[r2SCAN] Σ53 (720)[001] symmetric tilt grain boundary in fcc Al: nearest-neighbor Al-Al distance (shortest) = 2.56 angstrom